Simulation summary

Crystal	Symmetry	Method	Theoretical smallest direct gap [eV]
Tl2Te5	I4/m	HSE06@PBE	0.617
GeSiN2	R3m	DFT-LDA	2.186